gallium nitride, neutral gallium-site vacancy (V_Ga), 36-atom simulation cell, N-rich chemical potentials
functional: vdW-DF-cx
remark: doubtful: it includes the strain energy of another functional's geometry
defect formation enthalpy ΔH_f: 6.05 eV

iridium, neutral carbon at an interstitial site (Cᵢ), vs. pure elements, 27 atoms/cell
functional: DFT (PBE)
defect formation enthalpy ΔH_f: 2.65 eV

Zr₆CN₅ [P2/m], neutral carbon antisite on the nitrogen site (C_N) (site 2 of 3), vs. pure elements, 24 atoms/cell
functional: PET-OMat-S (machine-learned potential)
defect formation enthalpy ΔH_f: 1.56 eV

WGeSi [Fmm2], neutral Si-on-Ge antisite (next to 1 Ge, 4 Si and 5 W), 27-atom cell, from the pure elements
functional: DFT (PBE)
defect formation enthalpy ΔH_f: -0.61 eV

ordered Hf₀.₂₅Zr₀.₇₅ [P-6m2], neutral hafnium-site vacancy (V_Hf), 36-atom simulation cell, Zr-rich chemical potentials
functional: DFT (PBEsol)
defect formation enthalpy ΔH_f: 2.33 eV

hexagonal H₂CdO₂, neutral oxygen-site vacancy (V_O), 45-atom supercell, -1.6% in-plane biaxial strain, (0001)-oriented in the ordered crystal's frame, pure-element reservoirs
functional: rSCAN
remark: doubtful: it includes the strain energy of another functional's geometry
defect formation enthalpy ΔH_f: 3.52 eV

SiC₇ [P-42m], neutral silicon-site vacancy (V_Si), biaxially strained by -1% in the (001) plane, supercell of 32 atoms, carbon-rich
functional: MS2
remark: doubtful: it includes the strain energy of another functional's geometry
defect formation enthalpy ΔH_f: 8.03 eV

Sn3SSeTe [P3m1], neutral Se interstitial, 24-atom cell, from the pure elements
functional: DFT (PBEsol)
defect formation enthalpy ΔH_f: 2.22 eV

BiSb₅Se₃Te₆ [Cm], neutral tellurium-site vacancy (V_Te) (site 5 of 6), vs. pure elements, 45 atoms/cell
functional: PET-OMAD-S+D3(BJ) (machine-learned potential)
defect formation enthalpy ΔH_f: 1.61 eV

ordered Ta₀.₂₅Nb₀.₇₅N [Pmm2], neutral nitrogen-site vacancy (V_N) (next to 5 Nb and 1 Ta), vs. pure elements, 32 atoms/cell
functional: DFT-LDA
remark: doubtful: it includes the strain energy of another functional's geometry
defect formation enthalpy ΔH_f: 4.04 eV

HfTaSi [Pnma], neutral hafnium-site vacancy (V_Hf), vs. pure elements, 24 atoms/cell
functional: DFT (PBEsol)
defect formation enthalpy ΔH_f: 5.06 eV

indium arsenide [P3m1], neutral indium-site vacancy (V_In), 36-atom simulation cell, As-rich chemical potentials
functional: PET-OMat-S (machine-learned potential)
defect formation enthalpy ΔH_f: 2.63 eV

ordered In₀.₂₅Ga₀.₇₅Sb [P-43m], neutral antimony antisite on the gallium site (Sb_Ga), vs. pure elements, 32 atoms/cell
functional: DFT (PBEsol)
defect formation enthalpy ΔH_f: 1.57 eV

hcp silver, neutral monovacancy (V_Ag), vs. pure elements, 36 atoms/cell
functional: EAM (force field)
defect formation enthalpy ΔH_f: 0.97 eV
observed: Ag (Fm-3m): vacancy formation energy 1.13 eV (best value from quenching and positron annihilation)

ordered Sc₀.₅Al₀.₅N [P-4m2], neutral aluminum-site vacancy (V_Al), vs. pure elements, 32 atoms/cell
functional: r2SCAN meta-GGA
remark: doubtful: it includes the strain energy of another functional's geometry
defect formation enthalpy ΔH_f: 8.72 eV

low quartz (silica), neutral oxygen-site vacancy (V_O), 27-atom simulation cell, Si-rich chemical potentials
functional: PBE+D3
remark: doubtful: it includes the strain energy of another functional's geometry
defect formation enthalpy ΔH_f: 1.18 eV

ordered W₀.₅Mo₀.₅S₀.₂₅Se₁.₇₅ [Cm], neutral lithium at an interstitial site (Liᵢ), vs. pure elements, 24 atoms/cell
functional: DFT-LDA
remark: doubtful: it includes the strain energy of another functional's geometry
defect formation enthalpy ΔH_f: -0.48 eV

TiMoS₂Se₂ [P-6m2], neutral selenium-site vacancy (V_Se), vs. pure elements, 24 atoms/cell
functional: DFT-LDA
remark: doubtful: it includes the strain energy of another functional's geometry
defect formation enthalpy ΔH_f: 3.33 eV

Ba₂SrTi₃O₉ [P4mm], neutral oxygen-site vacancy (V_O) (site 6 of 6), vs. pure elements, 30 atoms/cell
functional: DFT (PBE)
remark: doubtful: it includes the strain energy of another functional's geometry
defect formation enthalpy ΔH_f: 4.91 eV

Cu3Au-type PdAu₃, neutral palladium antisite on the gold site (Pd_Au), 32-atom simulation cell, Au-rich chemical potentials
functional: DFT (PBE)
remark: doubtful: it includes the strain energy of another functional's geometry
defect formation enthalpy ΔH_f: 0.09 eV

WMo2Si6 [C222], neutral W vacancy, 36-atom cell, from the pure elements
functional: DFT (PBEsol)
defect formation enthalpy ΔH_f: 2.69 eV

m-zirconia, neutral zirconium-site vacancy (V_Zr), 24-atom simulation cell, Zr-rich chemical potentials
functional: BLYP
remark: doubtful: it includes the strain energy of another functional's geometry
defect formation enthalpy ΔH_f: 16.40 eV

In₂CS [R3m], neutral sulfur antisite on the carbon site (S_C), vs. pure elements, 28 atoms/cell
functional: DFT-LDA
remark: doubtful: it includes the strain energy of another functional's geometry
defect formation enthalpy ΔH_f: -2.92 eV

ordered CdS₀.₅Se₀.₅ [R-3m], neutral hydrogen at an interstitial site (Hᵢ), vs. pure elements, 28 atoms/cell
functional: PET-MAD-S 1.6 (machine-learned potential)
defect formation enthalpy ΔH_f: 0.68 eV

palladium, neutral palladium interstitial (Pdᵢ), vs. pure elements, 27 atoms/cell
functional: MEAM (force field)
defect formation enthalpy ΔH_f: 7.10 eV

orthorhombic barium titanate, neutral titanium-site vacancy (V_Ti), vs. pure elements, 30 atoms/cell
functional: SevenNet-0 (machine-learned potential)
defect formation enthalpy ΔH_f: 13.38 eV

ordered In₀.₇₅Ga₀.₂₅Te₀.₂₅Se₀.₇₅ [P3m1], neutral indium antisite on the gallium site (In_Ga), vs. pure elements, 32 atoms/cell
functional: PET-OMat-S+D3(BJ) (machine-learned potential)
defect formation enthalpy ΔH_f: 0.15 eV

In₃P₂As [P3m1], neutral arsenic-site vacancy (V_As), vs. pure elements, 24 atoms/cell
functional: DFT (PBE)
remark: doubtful
defect formation enthalpy ΔH_f: 2.23 eV

cesium hafnium iodide [Fm-3m], neutral cesium-site vacancy (V_Cs), vs. pure elements, 36 atoms/cell
functional: revPBE
remark: doubtful: it includes the strain energy of another functional's geometry
defect formation enthalpy ΔH_f: 4.37 eV

epsilon-cobalt monosilicide, neutral silicon antisite on the cobalt site (Si_Co), 32-atom simulation cell, Si-rich chemical potentials
functional: r2SCAN meta-GGA
defect formation enthalpy ΔH_f: 2.68 eV

ferroelectric lithium niobate [R3c], neutral niobium-site vacancy (V_Nb), vs. pure elements, 40 atoms/cell
functional: DFT (PBEsol)
defect formation enthalpy ΔH_f: 17.46 eV

wurtzite AlP [P63mc], neutral H interstitial, 36-atom cell, P-rich
functional: DFT (PBEsol)
remark: doubtful
defect formation enthalpy ΔH_f: 1.99 eV